DFT results

Formula, Space group, Case, Theory, Remark, Conduction-band effective mass [m₀], experimental value
MnGa2O4, Fd-3m, -, r2SCAN, not the ground state, 0.25, -
NaAgIn2S4, C2/m, -, PW91, -, 0.16, -
cubic PbTiO3, -, -, PBE, doubtful, 0.68, -
wurtzite CdTe, -, -3% isotropic strain within the (0001) plane, LDA, -, 0.06, unstrained CdTe (F-43m): electron mass 0.11 m_e (density-of-states)